At the PBEsol level, BaAl₂ (Fd-3m, cubic) shows a lowest optical phonon at the zone centre (negative if imaginary) of 96.42 cm⁻¹.
At the PET-OMat-S (machine-learned potential) level, In₂AlSb₃ (I-4m2, tetragonal) shows a lowest optical phonon at the zone centre (negative if imaginary) of 38.70 cm⁻¹.
At the PBE level, In₄PAs₂Sb (Pm, monoclinic) shows a lowest optical phonon at the zone centre (negative if imaginary) of 40.26 cm⁻¹.
According to PET-OMAD-S (machine-learned potential), PbTi₂HfS₆ (P4/mmm, tetragonal) has a lowest optical phonon at the zone centre (negative if imaginary) of -201.7 cm⁻¹.